Computed values

According to DFT (LDA), tetragonal LiYTe2 (I41/amd, tetragonal) has a mean atomic volume of 26.7 Å³ per atom.

At the DFT-PBEsol level, rhombohedral MgInGaO4 (R3m, rhombohedral) ((0001) in-plane biaxial strain of -1%) shows a mean atomic volume of 11.5 Å³ per atom.

According to HSE12s, monoclinic BaMgB2O5 (C2, monoclinic) ((100) in-plane biaxial strain of +0.5%) has a mean atomic volume of 13.2 Å³ per atom.

According to DFT-PBEsol, trigonal Zn2Hg4Se5Te (P3m1, trigonal) ((10-10) in-plane biaxial strain of +1%) has a mean atomic volume of 27.8 Å³ per atom.

At the BEEF-vdW level, γ-titanium monoaluminide (under uniaxial strain of -1% in the [001] direction) shows a mean atomic volume of 16.1 Å³ per atom.

At the DFT (r2SCAN) level, Be2Mg2OTe3 (P-4m2) shows a mean atomic volume of 22.3 Å³ per atom.

At the r2SCAN+rVV10+SOC level, monoclinic Sr4As2ClBr (P2/m, monoclinic) shows a mean atomic volume of 31.6 Å³ per atom.

According to GFN1-xTB (tight binding), rhombohedral In4NAs2P (R3m, rhombohedral) has a mean atomic volume of 24.5 Å³ per atom.